Simulation summary

[PBE0-D3(BJ)] gas-phase reaction SiF3(Me-amd) → SiF3 + Me-amd, Me-amd: N,N'-dimethylacetamidinato: min. d(Si-N) to the dissociating ligand, reactant structure = 1.788 angstrom, longest Si-N bond length to the leaving ligand in the reactant = 1.984 angstrom, total Wiberg-Mayer bond order to the leaving ligand = 1.05, Σq_Bader over the atoms of the leaving ligand, reactant state = -0.71 e, electronic dissociation energy with fragments kept at their geometries in the reactant = 538 kJ/mol